Relaxed structures from a DFT study of Re on Al's site in YAl3N4 (Cm)

They can include metastable forms and reference structures, such as a clean host or a free molecule. Learned potentials proposed many of the starting structures, and made any amorphous part.

A periodic cell (Al26N36ReY9, charge -3, atomic moments summing to 2.3 μB), relaxed in r2SCAN with forces of up to 0.20 eV/Å left:
72
Lattice="0 -9.8123 0 9.1326 0 5.0285 -8.6343 -4.9061 5.0669" pbc="T T T"
N 0.147 -8.163 1.414
N 0.111 -4.926 1.397
N 0.053 -1.761 1.367
Al 1.909 -8.248 2.144
Al 1.837 -4.916 2.1
Al 1.784 -1.7 2.067
Al -1.325 -8.163 2.516
Al -1.383 -4.916 2.502
Al -1.385 -1.681 2.488
N -1.212 -9.841 3.442
N 4.759 -4.934 3.401
N 4.944 -8.043 3.522
N -1.297 -6.524 3.525
N -1.283 -3.304 3.514
N 4.836 -1.782 3.471
N -4.637 -9.8 3.928
N -4.631 -6.568 3.886
N -4.663 -3.254 3.879
N 1.221 -1.67 3.944
N 1.156 -8.145 4.014
N 1.275 -4.91 3.979
N 7.386 -0.011 4.068
Al -5.504 -11.44 4.44
Al -5.51 -8.165 4.447
Al -5.515 -4.924 4.378
Al 6.366 -4.923 4.442
Al 0.383 -9.817 4.479
Al 6.469 -8.189 4.511
Al 0.342 -6.531 4.525
Al 0.359 -3.282 4.509
Al 6.404 -1.624 4.452
Y 3.229 -8.21 4.84
Y 3.239 -1.571 4.883
Y -2.715 -9.806 5.016
Y 3.254 -4.896 5.007
Y -8.52 -11.468 5.103
Y -2.804 -13.136 5.174
Y -2.8 -6.427 5.212
Y -8.394 -4.948 5.166
N -6.216 -5.055 6.17
N 3.381 -9.777 6.32
N 3.384 -6.582 6.293
N 3.377 -3.21 6.29
N -2.51 -11.41 6.385
N -2.531 -8.191 6.371
N -5.831 -11.398 6.48
N 0.13 -9.812 6.511
N -5.822 -8.209 6.528
N 6.088 -8.18 6.529
N 0.139 -6.552 6.539
N 6.02 -4.905 6.47
N 0.164 -3.233 6.524
N 6.036 -1.627 6.511
N -2.377 -4.854 6.566
Al 5.07 -9.796 7.083
Al -0.834 -8.176 7.125
Al 5.072 -6.58 7.083
Al 5.056 -3.237 7.079
Al -0.816 -11.44 7.15
Re -4.469 -14.561 7.325
Al -0.726 -4.888 7.252
Al 1.917 -9.799 7.439
Al 1.917 -6.559 7.422
Al 1.923 -3.234 7.428
Al -4.003 -11.476 7.495
Al -3.999 -8.204 7.513
N 2.006 -4.896 8.333
N 2.032 -11.423 8.443
N 2.024 -8.174 8.453
N -1.294 -11.415 9.036
N -1.37 -8.206 8.995
Y 0.53 -8.242 10.071

A periodic cell (Al26N36ReY9, charge -1, atomic moments summing to 0.8 μB), relaxed in r2SCAN with forces of up to 0.16 eV/Å left:
72
Lattice="0 -9.8123 0 9.1326 0 5.0285 -8.6343 -4.9061 5.0669" pbc="T T T"
N 0.13 -8.133 1.38
N 0.131 -4.917 1.383
N 0.114 -1.709 1.369
Al 1.844 -4.913 2.112
Al 1.789 -1.731 2.138
Al 1.802 -8.102 2.161
Re 4.114 -9.795 2.272
Al -1.349 -8.162 2.484
Al -1.363 -4.914 2.497
Al -1.357 -1.668 2.48
N -1.183 -9.823 3.42
N 4.886 -8.112 3.404
N 4.744 -4.903 3.431
N 4.872 -1.689 3.39
N -1.276 -6.535 3.512
N -1.272 -3.293 3.512
N -4.641 -9.816 3.933
N -4.62 -6.561 3.908
N -4.625 -3.269 3.915
N 1.222 -8.14 4.002
N 1.272 -4.909 3.979
N 1.236 -1.674 3.984
Al -5.505 -4.915 4.307
Al -5.504 -11.455 4.446
Al -5.505 -8.179 4.443
Al 6.422 -1.613 4.444
Al 0.399 -9.816 4.487
Al 6.428 -8.195 4.452
Al 0.358 -6.53 4.522
Al 6.352 -4.905 4.465
Al 0.363 -3.286 4.518
Y 3.272 -8.22 4.887
Y 3.274 -1.6 4.891
Y -2.699 -9.809 4.986
Y 3.232 -4.907 5.031
Y -8.592 -11.438 5.06
Y -8.601 -8.214 5.051
Y -8.438 -4.917 5.142
Y -2.759 -13.137 5.184
Y -2.763 -6.471 5.186
N 3.375 -9.815 6.323
N 3.379 -6.594 6.315
N -6.101 -4.939 6.257
N 3.383 -3.22 6.319
N -2.529 -11.4 6.371
N -2.531 -8.213 6.366
N -5.804 -11.439 6.541
N 0.133 -9.813 6.511
N -5.807 -8.198 6.539
N 6.058 -8.186 6.495
N 0.123 -6.553 6.53
N 6.03 -4.909 6.483
N 0.128 -3.254 6.526
N 6.051 -1.633 6.495
N -2.462 -4.894 6.593
Al -0.834 -11.432 7.135
Al 5.068 -9.816 7.083
Al -0.837 -8.189 7.131
Al 5.079 -6.577 7.087
Al 5.08 -3.246 7.09
Al -0.769 -4.902 7.242
Al 1.899 -6.577 7.43
Al 1.902 -3.242 7.433
Al -3.984 -11.422 7.509
Al 1.914 -9.816 7.45
Al -3.987 -8.201 7.503
N 2.011 -4.91 8.363
N 2.025 -11.446 8.463
N 2.022 -8.186 8.46
N -1.368 -11.42 9.009
N -1.379 -8.197 9.003
N -1.258 -4.905 9.118

A periodic cell (Al26N36ReY9, charge -1, atomic moments summing to 2.4 μB), relaxed in r2SCAN with forces of up to 0.30 eV/Å left:
72
Lattice="0 -9.8123 0 9.1326 0 5.0285 -8.6343 -4.9061 5.0669" pbc="T T T"
Y 0.154 -9.82 0.107
N 0.095 -8.098 1.36
N 0.117 -4.913 1.37
N 0.09 -1.734 1.357
Al 1.794 -8.143 2.101
Al 1.825 -4.911 2.097
Al 1.788 -1.687 2.097
Re 4.357 -9.797 2.437
Al -1.367 -8.146 2.465
Al -1.364 -4.912 2.488
Al -1.369 -1.676 2.465
N -1.171 -9.817 3.386
N 4.841 -8.016 3.371
N 4.735 -4.907 3.413
N 4.83 -1.791 3.358
N -1.276 -6.534 3.511
N -1.275 -3.29 3.509
N -4.629 -9.816 3.935
N 1.267 -8.152 3.965
N -4.631 -6.547 3.951
N 1.274 -4.909 3.968
N -4.634 -3.277 3.952
N 1.266 -1.666 3.961
N 7.342 -9.814 4.065
Al -5.531 -4.911 4.44
Al 6.344 -4.909 4.446
Al 6.412 -1.642 4.444
Al -5.503 -11.452 4.457
Al 0.418 -9.815 4.453
Al -5.504 -8.181 4.456
Al 6.417 -8.172 4.453
Al 0.377 -6.541 4.499
Al 0.377 -3.278 4.499
Y 3.274 -8.207 4.927
Y 3.272 -1.607 4.921
Y -2.674 -9.814 4.955
Y 3.229 -4.906 5.027
Y -2.752 -6.457 5.195
Y -2.749 -3.354 5.192
N -2.525 -11.408 6.338
N 3.365 -9.815 6.331
N -2.527 -8.218 6.335
N 3.379 -6.57 6.333
N 3.381 -3.24 6.332
N -6.153 -4.92 6.383
N -5.824 -11.433 6.516
N 0.132 -9.815 6.491
N -5.824 -8.201 6.515
N 6.025 -8.172 6.488
N 0.152 -6.565 6.523
N 6.026 -4.908 6.486
N 0.154 -3.252 6.521
N 6.025 -1.645 6.487
N -2.381 -4.903 6.642
Al -0.832 -11.438 7.115
Al 5.055 -9.816 7.085
Al -0.834 -8.192 7.112
Al 5.063 -6.551 7.116
Al 5.064 -3.265 7.114
Al -0.685 -4.908 7.253
Al -4.016 -11.377 7.444
Al -4.017 -8.251 7.443
Al 1.908 -9.816 7.452
Al 1.915 -6.57 7.456
Al 1.917 -3.246 7.458
N 1.985 -4.908 8.409
N 2.031 -11.439 8.462
N 2.03 -8.19 8.461
N -1.375 -11.423 8.989
N -1.383 -8.203 8.985
Y 0.533 -11.427 10.071
Y 0.526 -8.215 10.066

A periodic cell (Al26N36ReY9, charge +1, atomic moments summing to 0.9 μB), relaxed in r2SCAN with forces of up to 0.19 eV/Å left:
72
Lattice="0 -9.8123 0 9.1326 0 5.0285 -8.6343 -4.9061 5.0669" pbc="T T T"
Y 0.09 -9.812 0.065
N 0.143 -8.13 1.361
N 0.137 -4.907 1.368
N 0.141 -1.683 1.36
Al 1.835 -4.906 2.11
Al 1.787 -1.748 2.149
Al 1.787 -8.062 2.151
Re 4.365 -9.807 2.502
Al -1.338 -8.16 2.468
Al -1.342 -4.908 2.484
Al -1.339 -1.654 2.469
N -1.152 -9.813 3.402
N 4.796 -8.069 3.356
N 4.722 -4.906 3.439
N 4.8 -1.739 3.351
N -1.239 -6.541 3.494
N -1.239 -3.275 3.494
N -4.628 -9.813 3.962
N 7.283 -9.811 4.039
N 1.304 -8.147 3.998
N -4.614 -6.541 3.974
N 1.28 -4.907 3.978
N -4.615 -3.276 3.976
N 1.302 -1.664 3.996
Al -5.508 -4.908 4.335
Al -5.512 -11.445 4.471
Al 0.431 -9.813 4.481
Al -5.511 -8.182 4.471
Al 6.404 -8.165 4.485
Al 0.394 -6.534 4.515
Al 6.335 -4.906 4.471
Al 0.394 -3.281 4.514
Al 6.404 -1.646 4.482
Y -2.665 -9.812 4.967
Y 3.283 -8.195 5.016
Y 3.283 -1.623 5.009
Y -2.71 -6.491 5.141
Y 3.215 -4.907 5.057
Y -2.709 -3.322 5.142
N -2.539 -8.213 6.35
N -2.539 -11.413 6.351
N 3.359 -9.818 6.38
N 3.377 -6.561 6.381
N 3.377 -3.252 6.381
N -5.811 -11.431 6.538
N 0.124 -9.813 6.511
N -5.811 -8.193 6.537
N 6.029 -8.175 6.49
N 0.114 -6.546 6.534
N 6.035 -4.906 6.503
N 0.113 -3.268 6.532
N 6.031 -1.64 6.492
N -5.922 -4.908 6.55
N -2.496 -4.907 6.617
Al -0.847 -11.432 7.13
Al 5.059 -9.815 7.119
Al -0.847 -8.194 7.131
Al 5.082 -6.546 7.125
Al 5.081 -3.267 7.125
Al -0.757 -4.907 7.24
Al -4.021 -11.362 7.448
Al -4.019 -8.26 7.448
Al 1.888 -9.815 7.485
Al 1.886 -6.571 7.476
Al 1.886 -3.244 7.477
N 1.988 -4.909 8.441
N 2.014 -11.446 8.485
N 2.015 -8.184 8.483
N -1.41 -11.435 9.003
N -1.41 -8.19 9.003
Y 0.514 -11.429 10.084
Y 0.515 -8.197 10.083

A periodic cell (Al26N36ReY9, charge +1, atomic moments summing to 2.5 μB), relaxed in r2SCAN with forces of up to 0.19 eV/Å left:
72
Lattice="0 -9.8123 0 9.1326 0 5.0285 -8.6343 -4.9061 5.0669" pbc="T T T"
N 0.141 -8.156 1.347
N 0.14 -1.659 1.347
N 0.158 -4.908 1.365
Al 1.802 -8.121 2.132
Al 1.849 -4.907 2.117
Al 1.801 -1.691 2.131
Al -1.33 -8.173 2.464
Al -1.333 -4.907 2.461
Al -1.33 -1.642 2.465
Re 4.407 -9.813 2.557
N -1.183 -9.813 3.427
N 4.816 -8.104 3.429
N 4.729 -4.908 3.448
N 4.817 -1.71 3.428
N -1.217 -6.541 3.454
N -1.218 -3.275 3.456
N -4.622 -9.812 3.973
N 1.274 -8.158 3.981
N -4.608 -6.54 3.971
N 1.29 -4.906 3.98
N -4.612 -3.273 3.97
N 1.272 -1.654 3.979
Al -5.504 -4.907 4.385
Al -5.507 -11.45 4.473
Al 0.411 -9.812 4.483
Al -5.506 -8.176 4.472
Al 6.417 -8.165 4.517
Al 0.395 -6.532 4.492
Al 6.344 -4.906 4.48
Al 0.394 -3.282 4.493
Al 6.417 -1.647 4.518
Y 3.227 -11.429 5.018
Y -2.676 -9.813 5.019
Y 3.229 -8.198 5.022
Y -8.604 -11.43 5.065
Y -8.603 -8.197 5.065
Y -2.686 -6.53 5.077
Y -8.565 -4.908 5.092
Y 3.221 -4.909 5.062
Y -2.689 -3.283 5.076
N -2.552 -11.437 6.385
N 3.365 -9.816 6.387
N -2.553 -8.189 6.384
N 3.374 -6.561 6.383
N 3.373 -3.253 6.381
N 0.113 -9.812 6.521
N 6.038 -8.178 6.499
N 0.103 -6.542 6.525
N -5.903 -4.907 6.479
N -2.55 -4.906 6.487
N 6.032 -4.906 6.499
N 0.104 -3.27 6.525
N 6.039 -1.636 6.5
N -5.803 -11.448 6.551
N -5.804 -8.177 6.552
Al -0.85 -11.44 7.144
Al 5.068 -9.813 7.128
Al -0.85 -8.184 7.145
Al 5.078 -6.547 7.123
Al 5.077 -3.265 7.123
Al -0.801 -4.906 7.188
Al -4.031 -11.382 7.475
Al 1.889 -9.813 7.495
Al -4.031 -8.246 7.475
Al 1.886 -6.557 7.482
Al 1.886 -3.256 7.482
N 2.006 -4.907 8.448
N 2.017 -11.449 8.483
N 2.018 -8.178 8.482
N -1.401 -11.437 9.018
N -1.401 -8.186 9.019
N -1.376 -4.905 9.056

A periodic cell (Al26N36ReY9, charge +3, atomic moments summing to 0.9 μB), relaxed in r2SCAN with forces of up to 0.28 eV/Å left:
72
Lattice="0 -9.8123 0 9.1326 0 5.0285 -8.6343 -4.9061 5.0669" pbc="T T T"
N 0.184 -8.194 1.349
N 0.149 -4.907 1.349
N 0.183 -1.623 1.35
N 2.881 -9.815 1.972
Al 1.83 -4.907 2.109
Al 1.796 -8.079 2.203
Al 1.796 -1.737 2.203
Al -1.339 -4.908 2.442
Al -1.305 -8.19 2.462
Al -1.305 -1.626 2.464
Re 4.616 -9.814 2.597
N -1.181 -9.814 3.43
N 4.799 -8.113 3.426
N -1.238 -6.547 3.439
N 4.712 -4.909 3.426
N -1.239 -3.271 3.441
N 4.802 -1.702 3.427
N -4.616 -6.548 3.895
Al -5.467 -4.907 3.855
N -4.619 -3.265 3.894
N -4.627 -9.812 3.962
N 1.269 -8.143 4.031
N 1.264 -4.908 3.971
N 1.266 -1.673 4.031
Al -5.531 -11.445 4.442
Al -5.53 -8.181 4.442
Al 0.4 -9.815 4.507
Al 6.421 -8.151 4.541
Al 0.37 -6.527 4.492
Al 6.333 -4.909 4.454
Al 0.369 -3.29 4.494
Al 6.421 -1.666 4.542
Y -2.679 -9.814 5.018
Y -2.726 -6.532 5.027
Y 3.198 -4.911 5.036
Y -2.73 -3.282 5.026
Y -8.608 -11.444 5.068
Y -8.608 -8.184 5.067
Y 3.224 -8.178 5.058
Y -8.583 -4.909 5.061
Y 3.221 -1.642 5.055
N -2.585 -11.472 6.367
N 3.346 -9.818 6.38
N -2.586 -8.156 6.366
N 3.368 -6.551 6.388
N 3.366 -3.27 6.386
N -5.82 -11.457 6.543
N 0.074 -9.814 6.518
N -5.819 -8.171 6.544
N 6.047 -8.194 6.477
N 0.063 -6.544 6.505
N -2.549 -4.907 6.504
N 6.029 -4.907 6.472
N 0.063 -3.273 6.505
N 6.048 -1.623 6.48
Al -0.88 -11.443 7.135
Al 5.061 -9.815 7.125
Al -0.88 -8.185 7.135
Al 5.117 -6.576 7.055
Al 5.115 -3.238 7.055
Al -0.749 -4.909 7.187
Al -4.067 -11.369 7.443
Al -4.066 -8.26 7.444
Al 1.822 -6.599 7.43
Al 1.822 -3.219 7.43
Al 1.847 -9.816 7.481
N 1.921 -4.909 8.352
N 1.99 -11.45 8.461
N 1.99 -8.181 8.461
N -1.415 -11.449 9.008
N -1.415 -8.179 9.008
N -1.434 -4.908 9.023

A periodic cell (Al26N36ReY9, charge +4), relaxed in r2SCAN with forces of up to 0.21 eV/Å left:
72
Lattice="0 -9.8123 0 9.1326 0 5.0285 -8.6343 -4.9061 5.0669" pbc="T T T"
N 0.166 -8.191 1.293
N 0.165 -4.907 1.305
N 0.165 -1.628 1.293
Al 1.828 -8.153 2.098
Al 1.841 -4.906 2.08
Al 1.828 -1.661 2.098
Al -1.321 -8.216 2.39
Al -1.329 -4.907 2.371
Al -1.321 -1.603 2.391
Al 4.434 -9.813 2.569
N -1.316 -6.561 3.345
N -1.316 -3.258 3.346
N -1.2 -9.816 3.391
N 4.683 -8.185 3.463
N 4.661 -4.907 3.475
N 4.686 -1.628 3.462
N 1.202 -4.907 3.92
N -4.72 -13.068 3.968
N -4.559 -9.815 3.986
N 1.234 -8.152 3.95
N -4.718 -6.56 3.969
N 1.233 -1.659 3.95
Al 0.322 -6.534 4.263
Al 0.322 -3.279 4.266
Al 0.38 -9.813 4.435
Al 6.253 -8.077 4.486
Al 6.29 -4.907 4.453
Al 6.254 -1.737 4.487
Al -5.477 -11.337 4.628
Al -5.474 -8.291 4.631
Al -5.463 -4.908 4.723
Y -2.743 -13.05 5.009
Y -2.647 -9.811 5.028
Y -2.74 -6.566 5.012
Y 3.153 -11.472 5.079
Y 3.153 -8.16 5.08
Y 3.121 -4.91 5.072
N -0.305 -6.445 6.311
N -0.299 -3.362 6.304
N -2.644 -11.45 6.382
N 3.371 -9.816 6.384
N -2.647 -8.17 6.382
N 6.084 -8.213 6.438
N 3.539 -6.53 6.37
N -2.699 -4.9 6.447
N 6.118 -4.908 6.444
N 3.536 -3.291 6.37
N 6.082 -1.605 6.439
N 0.073 -9.81 6.528
N -5.822 -11.438 6.569
N -5.822 -8.188 6.57
N -5.822 -4.908 6.614
Al 5.254 -6.539 7.032
Re -0.964 -4.901 7.043
Al 5.25 -3.279 7.033
Al 5.078 -9.815 7.108
Al -0.975 -11.361 7.152
Al -0.977 -8.259 7.152
Al -4.094 -11.43 7.538
Al 1.927 -9.815 7.528
Al -4.096 -8.195 7.539
Al 2.706 -6.561 7.947
Al 2.702 -3.257 7.947
N 2.106 -11.422 8.538
N 2.111 -8.209 8.539
N 2.15 -4.91 8.605
N -1.438 -4.906 8.851
N -1.448 -11.444 8.984
N -1.448 -8.18 8.984
Y 0.514 -8.18 10.048
Y 0.513 -11.448 10.051
Y 0.517 -4.909 10.053

A periodic cell (Al26N36ReY9, charge +2), relaxed in r2SCAN with forces of up to 0.37 eV/Å left:
72
Lattice="0 -9.8123 0 9.1326 0 5.0285 -8.6343 -4.9061 5.0669" pbc="T T T"
N 0.158 -8.231 1.232
N 0.156 -1.585 1.234
N 0.161 -4.907 1.281
N 2.843 -9.814 1.585
Al 1.82 -8.189 2.068
Al 1.828 -4.906 2.072
Al 1.819 -1.625 2.068
Al -1.315 -8.224 2.36
Al -1.324 -4.908 2.357
Al -1.317 -1.591 2.362
Al 4.51 -6.526 2.485
Al 4.51 -3.285 2.487
Al 4.49 -9.812 2.636
N -1.306 -6.563 3.316
N -1.309 -3.255 3.316
N -1.202 -9.814 3.382
N 4.596 -8.128 3.508
N 4.643 -4.907 3.48
N 4.595 -1.682 3.51
N 1.221 -8.162 3.914
N 1.209 -4.906 3.911
N 1.219 -1.65 3.914
N -4.673 -13.06 4
N -4.559 -9.814 3.989
N -4.67 -6.571 4
Al 0.319 -6.545 4.274
Al 0.317 -3.268 4.273
Al 0.373 -9.812 4.414
Al 6.23 -8.147 4.447
Al 6.285 -4.907 4.438
Al 6.229 -1.666 4.447
Al -5.451 -11.345 4.64
Al -5.448 -8.283 4.643
Al -5.421 -4.91 4.775
Y -2.649 -9.809 5.019
Y 3.098 -11.489 5.112
Y 3.1 -8.144 5.111
Y -2.678 -6.531 5.068
Y 3.126 -4.911 5.09
Y -2.681 -3.275 5.067
N -0.24 -6.533 6.257
N -0.243 -3.275 6.254
N -2.681 -11.438 6.388
N 3.373 -9.816 6.389
N -2.682 -8.18 6.389
N 3.554 -6.519 6.397
N 6.122 -4.908 6.439
N 3.552 -3.303 6.396
N 0.068 -9.811 6.524
N 6.077 -8.216 6.451
N -2.724 -4.904 6.541
N 6.075 -1.6 6.451
N -5.845 -11.436 6.561
N -5.844 -8.19 6.563
Re -0.801 -4.904 6.951
Al -0.986 -11.389 7.132
Al 5.088 -9.814 7.106
Al -0.987 -8.232 7.134
Al 5.278 -6.549 7.054
Al 5.276 -3.269 7.054
Al 1.94 -9.814 7.545
Al 2.741 -6.547 7.983
Al 2.738 -3.272 7.982
N 2.128 -11.426 8.547
N 2.131 -8.205 8.55
N 2.226 -4.91 8.657
N -1.614 -4.907 8.899
N -1.462 -11.457 8.973
N -1.462 -8.168 8.974
Y 0.414 -4.908 9.89
Y 0.5 -11.459 10.035
Y 0.501 -8.168 10.034

A periodic cell (Al26N36ReY9, charge +2, atomic moments summing to 1.7 μB), relaxed in r2SCAN with forces of up to 0.27 eV/Å left:
72
Lattice="0 -9.8123 0 9.1326 0 5.0285 -8.6343 -4.9061 5.0669" pbc="T T T"
N 0.162 -8.213 1.256
N 0.166 -4.907 1.275
N 0.16 -1.603 1.257
N 2.824 -9.814 1.565
Al 1.823 -8.175 2.084
Al 1.827 -4.906 2.08
Al 1.822 -1.639 2.083
Al -1.316 -8.216 2.374
Al -1.318 -4.908 2.359
Al -1.317 -1.599 2.375
Al 4.519 -6.525 2.488
Al 4.519 -3.287 2.49
Al 4.483 -9.812 2.578
N -1.311 -6.558 3.311
N -1.314 -3.259 3.312
N -1.199 -9.814 3.385
N 4.626 -8.156 3.49
N 4.634 -4.907 3.493
N 4.624 -1.655 3.491
N 1.224 -8.158 3.924
N 1.196 -4.906 3.909
N 1.222 -1.654 3.923
N -4.693 -13.064 3.991
N -4.558 -9.814 3.991
N -4.69 -6.565 3.99
Al 0.304 -6.541 4.311
Al 0.302 -3.271 4.311
Al 0.379 -9.812 4.423
Al 6.286 -4.907 4.435
Al 6.24 -8.131 4.462
Al 6.24 -1.682 4.462
Al -5.46 -11.344 4.637
Al -5.458 -8.283 4.639
Al -5.435 -4.909 4.75
Y -2.691 -13.051 5.048
Y -2.645 -9.81 5.029
Y -2.687 -6.571 5.049
Y 3.114 -11.484 5.098
Y 3.117 -8.148 5.096
Y 3.101 -4.911 5.094
N -0.243 -6.539 6.246
N -0.242 -3.27 6.245
N -2.675 -11.428 6.397
N 3.373 -9.816 6.387
N -2.676 -8.193 6.398
N 3.558 -6.525 6.387
N 6.126 -4.908 6.435
N 3.558 -3.297 6.387
N 0.075 -9.811 6.517
N 6.078 -8.216 6.452
N -2.729 -4.905 6.459
N 6.078 -1.6 6.452
N -5.838 -11.437 6.565
N -5.838 -8.189 6.567
Al 5.278 -6.543 7.049
Re -0.868 -4.905 7.048
Al 5.277 -3.274 7.05
Al -0.962 -11.411 7.117
Al 5.085 -9.814 7.109
Al -0.963 -8.212 7.119
Al 1.928 -9.814 7.531
Al 2.721 -6.555 7.962
Al 2.719 -3.262 7.961
N 2.121 -11.42 8.545
N 2.124 -8.21 8.546
N 2.189 -4.909 8.626
N -1.558 -4.907 8.936
N -1.458 -11.457 8.97
N -1.458 -8.168 8.97
Y 0.499 -11.457 10.035
Y 0.5 -8.17 10.033
Y 0.461 -4.908 9.967

A periodic cell (Al26N36ReY9), relaxed in r2SCAN with forces of up to 0.20 eV/Å left:
72
Lattice="0 -9.8123 0 9.1326 0 5.0285 -8.6343 -4.9061 5.0669" pbc="T T T"
N 0.135 -8.203 1.294
N 0.151 -4.899 1.339
N 0.133 -1.593 1.295
Al 1.84 -8.191 2.046
Al 1.84 -1.604 2.047
Al 1.862 -4.898 2.063
Al -1.337 -8.176 2.43
Al -1.35 -4.899 2.422
Al -1.338 -1.618 2.43
Al 4.536 -9.803 2.563
N -1.23 -9.804 3.429
N -1.225 -6.532 3.409
N 4.706 -4.896 3.415
N -1.228 -3.265 3.407
N 4.623 -8.116 3.476
N 4.622 -1.676 3.479
N 1.264 -8.181 3.905
N 1.31 -4.896 3.931
N 1.261 -1.614 3.903
N -4.628 -9.803 3.972
N 6.985 -9.804 4
N -4.587 -6.527 4.01
N -4.588 -3.266 4.009
Al 0.382 -9.804 4.43
Al 0.411 -6.538 4.371
Al 0.406 -3.257 4.371
Al -5.496 -11.442 4.501
Al -5.495 -8.164 4.502
Al 6.236 -8.129 4.489
Al -5.501 -4.897 4.514
Al 6.316 -4.897 4.451
Al 6.238 -1.666 4.49
Y -2.71 -9.801 5.049
Y 3.134 -11.457 5.079
Y 3.14 -8.155 5.078
Y -2.647 -6.478 5.116
Y 3.235 -4.9 5.055
Y -2.647 -3.315 5.117
N -2.572 -11.449 6.405
N 3.36 -9.805 6.391
N -2.571 -8.154 6.404
N 0.212 -6.624 6.45
N 3.398 -6.525 6.41
N 3.397 -3.275 6.41
N 0.214 -3.164 6.443
N -5.826 -11.441 6.51
N 0.11 -9.802 6.517
N -5.826 -8.166 6.51
N 6.021 -8.164 6.515
N -5.793 -4.897 6.538
N 6.034 -4.898 6.486
N 6.021 -1.632 6.515
N -2.605 -4.899 6.578
Al -0.869 -11.403 7.146
Al 5.064 -9.804 7.128
Al -0.868 -8.199 7.147
Al 5.094 -6.53 7.158
Re -0.656 -4.892 7.17
Al 5.092 -3.265 7.157
Al -4.078 -11.435 7.509
Al 1.9 -9.803 7.521
Al -4.077 -8.168 7.508
Al 1.938 -6.548 7.529
Al 1.935 -3.247 7.528
N 2.027 -11.434 8.5
N 2.027 -8.173 8.499
N 2.031 -4.898 8.472
N -1.436 -11.443 9.008
N -1.435 -8.163 9.009
Y 0.38 -4.899 9.971
Y 0.505 -11.442 10.088
Y 0.505 -8.167 10.089

A periodic cell (Al26N36ReY9, atomic moments summing to 1.7 μB), relaxed in r2SCAN with forces of up to 0.29 eV/Å left:
72
Lattice="0 -9.8123 0 9.1326 0 5.0285 -8.6343 -4.9061 5.0669" pbc="T T T"
N 0.137 -8.217 1.291
N 0.163 -4.907 1.329
N 0.135 -1.6 1.291
Al 1.838 -8.196 2.054
Al 1.872 -4.906 2.059
Al 1.836 -1.618 2.053
Al -1.334 -8.186 2.43
Al -1.333 -4.908 2.418
Al -1.334 -1.627 2.431
Al 4.49 -9.812 2.586
N -1.229 -9.813 3.429
N -1.214 -6.548 3.396
N 4.728 -4.907 3.391
N -1.218 -3.269 3.398
N 4.623 -8.124 3.488
N 4.62 -1.687 3.489
N 1.261 -8.184 3.904
N 1.334 -4.906 3.924
N 1.257 -1.629 3.903
N -4.621 -9.813 3.971
N 7.006 -9.812 4.004
N -4.58 -6.532 4.006
N -4.581 -3.282 4.006
Al 0.387 -9.812 4.423
Al 0.409 -6.525 4.394
Al 6.328 -4.907 4.442
Al 0.406 -3.29 4.396
Al -5.483 -11.455 4.5
Al -5.484 -8.172 4.501
Al 6.245 -8.152 4.495
Al -5.493 -4.908 4.53
Al 6.244 -1.66 4.495
Y 3.261 -4.91 5.035
Y -8.618 -11.459 5.059
Y 3.127 -11.472 5.084
Y -2.704 -9.812 5.05
Y -8.619 -8.169 5.058
Y 3.133 -8.161 5.084
Y -2.634 -6.467 5.095
Y -2.636 -3.346 5.097
N -2.559 -11.482 6.387
N 3.367 -9.816 6.386
N -2.561 -8.143 6.386
N 0.219 -6.649 6.441
N 3.407 -6.522 6.406
N 3.408 -3.298 6.407
N 0.224 -3.161 6.441
N -5.82 -11.453 6.506
N 0.119 -9.812 6.516
N -5.82 -8.173 6.505
N 6.024 -8.171 6.521
N -5.802 -4.907 6.55
N 6.048 -4.908 6.481
N 6.026 -1.644 6.52
N -2.652 -4.909 6.618
Re -0.728 -4.904 7.028
Al -0.86 -11.414 7.146
Al 5.072 -9.814 7.125
Al -0.862 -8.21 7.146
Al 5.103 -6.537 7.152
Al 5.103 -3.278 7.152
Al -4.065 -11.455 7.498
Al 1.908 -9.814 7.518
Al -4.065 -8.169 7.499
Al 1.961 -6.546 7.531
Al 1.963 -3.27 7.534
N 2.038 -11.45 8.493
N 2.036 -8.177 8.492
N 2.039 -4.909 8.498
N -1.428 -11.459 9.007
N -1.429 -8.165 9.006
Y 0.392 -4.907 9.985

A periodic cell (Al26N36ReY9, charge -2), relaxed in r2SCAN with forces of up to 0.31 eV/Å left:
72
Lattice="0 -9.8123 0 9.1326 0 5.0285 -8.6343 -4.9061 5.0669" pbc="T T T"
N 0.1 -8.243 1.218
N 0.124 -4.993 1.234
N 0.14 -1.58 1.237
Al 1.803 -8.236 2.007
Al 1.822 -4.974 1.997
Al 1.832 -1.611 2.024
Al -1.337 -8.228 2.406
Al -1.316 -4.978 2.406
Al -1.317 -1.628 2.385
Al 4.44 -6.437 2.51
Al 4.544 -9.715 2.567
N -1.22 -3.305 3.321
N -1.229 -9.863 3.429
N -1.223 -6.614 3.412
N 4.561 -8.049 3.523
N 4.562 -4.788 3.537
N 4.606 -1.584 3.486
N 1.242 -8.297 3.837
N 1.263 -5.043 3.788
N 1.242 -1.697 3.863
N -4.635 -9.814 3.968
N 6.97 -9.689 4.021
N -4.575 -3.289 4.043
N 7.171 -3.2 3.971
N -4.475 -6.579 4.08
N 6.995 -6.398 4.063
Al 0.418 -3.398 4.272
Al 0.368 -9.898 4.426
Al 0.407 -6.66 4.396
Al -5.468 -11.453 4.546
Al -5.487 -8.167 4.505
Al 6.181 -8.081 4.54
Al 6.247 -1.56 4.464
Al -5.413 -4.958 4.589
Al 6.199 -4.793 4.561
Y -2.725 -9.611 5.027
Y -2.602 -12.905 5.095
Y 3.06 -8.167 5.102
Y 3.104 -1.716 5.093
Y -2.514 -6.333 5.209
Y 3.036 -4.885 5.156
N 0.87 -3.615 6.158
N 0.331 -6.861 6.347
N -2.799 -11.202 6.406
N 3.336 -9.851 6.374
N 3.433 -6.541 6.436
N -5.865 -11.476 6.507
N -5.851 -8.189 6.497
N -2.578 -8.04 6.475
N 3.572 -3.282 6.453
N 6.056 -1.612 6.525
N 0.051 -9.907 6.577
N 5.998 -8.178 6.566
N -5.785 -4.913 6.555
N 6.067 -4.908 6.567
N -2.618 -4.662 6.553
Re -0.656 -4.109 7.004
Al 5.049 -9.824 7.125
Al -0.829 -8.175 7.143
Al 5.115 -6.538 7.207
Al 5.208 -3.275 7.2
Al -1.162 -11.378 7.278
Al 1.882 -9.87 7.53
Al -4.106 -8.112 7.547
Al 1.902 -6.606 7.489
Al 2.177 -3.361 7.646
N 2.097 -11.487 8.513
N 2.039 -8.223 8.502
N 2.181 -5.021 8.554
Y 0.388 -4.91 9.842
Y 0.419 -11.516 9.94
Y 0.495 -8.192 10.073
